DFT results

crystal  space group  method  mean distance from Ba to its 8 nearest neighbours [Å]  mean distance from Sr to its 8 nearest neighbours [Å]
Ba3SrHg2Bi4  Cm  GGA-PBEsol  3.569  3.531